Computed values

formula	symmetry	system	functional	DMFT spectral gap in the paramagnetic state [eV]	largest long-lived local moment along one axis in paramagnetic DMFT [Bohr magnetons]	maximum instantaneous local moment along a single axis (DMFT) [Bohr magnetons]
Fe4MnSiB2	No. 140	j: 0.6, double counting: fixed, bands: r2scan, kelvin: 600	r²SCAN+DMFT at 600 K with J = 0.6 eV and a fixed double counting, paramagnetic	0.0	0.90	2.02